{"formula": "Ti₂Ru₃Ga intermetallic", "sg": "P-3m1", "case": "(10-10) face, 11.1 Å film", "xc": "PBEsol", "density of states within about 0.2 eV of the Fermi level [states/eV per atom]": 0.479}
{"formula": "Ca₂Mg₆Y intermetallic", "sg": "P6/mmm", "case": "(11-20) face, 13.6 Å film", "xc": "PBEsol", "remark": "doubtful", "density of states within about 0.2 eV of the Fermi level [states/eV per atom]": 1.066}
{"formula": "A-type Sm₂O₃", "xc": "HSE06", "remark": "doubtful: the run may have ended in a false, metastable or unconverged electronic or spin state", "density of states within about 0.2 eV of the Fermi level [states/eV per atom]": 0.851, "spin polarisation near the Fermi level [%]": 100}
{"formula": "ReB2-type RuB2", "sg": "P63/mmc", "case": "(10-10) surface, 10.0 Å film", "xc": "HSE06", "remark": "doubtful", "density of states within about 0.2 eV of the Fermi level [states/eV per atom]": 0.172}
{"formula": "barium magnesium silver silicide BaMg₂AgSi", "sg": "I4mm", "case": "(100) face, 9.1 Å film", "xc": "vdW-DF2", "density of states within about 0.2 eV of the Fermi level [states/eV per atom]": 0.506}
{"formula": "Mg₂Pd₅Al intermetallic", "sg": "Pbam", "case": "(100) face, 10.8 Å film", "xc": "r2SCAN+SOC", "density of states within about 0.2 eV of the Fermi level [states/eV per atom]": 0.295}
{"formula": "Nb₅Al₃ intermetallic", "case": "(101)-oriented film, about 11 Å thick", "xc": "HSE06", "density of states within about 0.2 eV of the Fermi level [states/eV per atom]": 0.605}
{"formula": "ScPt3Al2", "sg": "P63/mmc", "case": "(10-10) surface, 11.1 Å film", "xc": "r2SCAN+SOC", "density of states within about 0.2 eV of the Fermi level [states/eV per atom]": 0.491}